First-principles data

Compound, Symmetry, Functional, Result
lithium uranium osmium oxide (LiUOsO6), P-31c, r2SCAN+U, E_f -2.21 eV per atom
Zr2IBr3, P3m1, r2SCAN+rVV10, magnetic moment per atom 0.00 Bohr magnetons per atom
calcium lead sulfide (Ca2PbS3), Immm, r2SCAN meta-GGA, E_f -1.84 eV per atom
francium iron chloride (Fr7Fe2Cl11), C2/m, r2SCAN+U+rVV10, volumetric mass density 5.17 g/cm3; decomposition energy ΔEd (compound minus competing phases) 43 meV atom⁻¹